DFT results

| crystal | space group | case | method | remark | result |
|---|---|---|---|---|---|
| Pb10Mg2Te3Se6S3 | I4/mmm | - | N12 | doubtful: the gap is so narrow that the bands may be inverted | direction-averaged hole mass mh (harmonic mean) 0.128 m₀ |
| Rb2K2OBr2 | I4/mmm | - | MVS | doubtful | direction-averaged hole mass mh (harmonic mean) 1.826 m₀ |
| Cd5STeSe3 | Pm, No. 6 | - | DFT (r2SCAN) | - | direction-averaged hole mass mh (harmonic mean) 0.288 m₀; energy of mixing ΔE_mix (reference states: Cd5STe4 and Cd5SSe4, both in space group Cm) 6.615 meV per atom |
| HfH2Se2 | C2/m, No. 12 | - | DFT-PBEsol | doubtful: it relaxed to a cell whose proportions differ from the given one's by over 8% | direction-averaged hole mass mh (harmonic mean) 0.247 m₀; Voigt–Reuss–Hill shear modulus 8.83 GPa; polycrystalline Young's modulus (Hill) 21.29 GPa; Poisson's ratio (Voigt–Reuss–Hill average) 0.205; vL (polycrystal) 2.171 km/s |
| Ag3AuIn4O8 | R-3m | - | OFR2 | doubtful | direction-averaged hole mass mh (harmonic mean) 0.793 m₀ |
| Ca4SO3Cl4 | C2, No. 5 | - | rev-vdW-DF2 | doubtful | direction-averaged hole mass mh (harmonic mean) 2.720 m₀ |
| Sr4SeSI4 | C2/m | - | GLLB-SC | - | direction-averaged hole mass mh (harmonic mean) 0.838 m₀ |
| Ag3PTe2S2 | Pc, No. 7 | - | DFT (r2SCAN) | - | direction-averaged hole mass mh (harmonic mean) 0.735 m₀ |
| PbCdHg2Se4 | I-42m | - | DFT-PBEsol | - | direction-averaged hole mass mh (harmonic mean) 0.768 m₀; Voigt–Reuss–Hill shear modulus 4.83 GPa; polycrystalline Young's modulus (Hill) 13.99 GPa; elastic constant C11 53.72 GPa; elastic constant C12 43.77 GPa; elastic constant C13 41.76 GPa |
| Ti2Ni2InSb | I-42d, No. 122 | - | HSEsol | - | direction-averaged hole mass mh (harmonic mean) 0.788 m₀ |
| PbCd3Se2Te2 | Amm2, No. 38 | - | DFT (LDA) | - | direction-averaged hole mass mh (harmonic mean) 0.653 m₀ |
| Sc4TeSe5 | C2, No. 5 | - | OFR2 | - | direction-averaged hole mass mh (harmonic mean) 0.386 m₀ |
| Ca2HFBrCl | I2_12_12_1, No. 24 | - | optB88-vdW | doubtful | direction-averaged hole mass mh (harmonic mean) 1.566 m₀ |
| PdGeSe3 | C2/m, No. 12 | - | mTASK | - | direction-averaged hole mass mh (harmonic mean) 1.199 m₀; median of the optical transition energies 4.615 eV |
| BiYO3 | Pna2_1, No. 33 | - | DFT (r2SCAN) | doubtful | direction-averaged hole mass mh (harmonic mean) 2.201 m₀ |
| KRbTiBrCl5 | Imm2 | - | DFT-PBEsol | doubtful | direction-averaged hole mass mh (harmonic mean) 1.121 m₀ |
| CrAlSe3 | P2_1/m, No. 11 | two-dimensional structure, 1-layer | DFT (LDA) | doubtful | direction-averaged hole mass mh (harmonic mean) 1.012 m₀ |
| Fr2SnI4 | I4/mmm | - | TASK | - | direction-averaged hole mass mh (harmonic mean) 0.176 m₀ |
| SnGe2Si5 | I-42m, No. 121 | - | mBJ | - | direction-averaged hole mass mh (harmonic mean) 0.206 m₀; median of the optical transition energies 4.081 eV |
| Mg2Cd4Te3Se3 | P1, No. 1 | - | DFT (r2SCAN) | - | direction-averaged hole mass mh (harmonic mean) 0.348 m₀; energy of mixing ΔE_mix (reference states: MgCd2Te3 and MgCd2Se3, both in space group Cc) 10.46 meV per atom |
| KPbF2Br | Cmcm, No. 63 | - | DFT (r2SCAN) | - | direction-averaged hole mass mh (harmonic mean) 2.097 m₀ |
| MgCd2HgSe4 | I-42m, No. 121 | - | DFT-PBEsol | - | direction-averaged hole mass mh (harmonic mean) 0.179 m₀; Voigt–Reuss–Hill shear modulus 14.85 GPa; polycrystalline Young's modulus (Hill) 40.58 GPa; elastic constant C11 61.33 GPa; elastic constant C12 44.85 GPa; elastic constant C13 45.19 GPa |
| Ca4Zn2Cd2As3P | Pm, No. 6 | - | DFT-PBEsol | - | direction-averaged hole mass mh (harmonic mean) 0.592 m₀; energy of mixing ΔE_mix (reference states: Ca2ZnCdP2 and Ca2ZnCdAs2, both in space group P2/m) 4.191 meV per atom |
| PbMn2Br6 | C2/m, No. 12 | - | r2SCAN+rVV10 | doubtful | direction-averaged hole mass mh (harmonic mean) 1.538 m₀ |